DFT results

At the HSE level, Al2YLaO6 [Pmn21] shows a volume of 10.5 Å³/atom.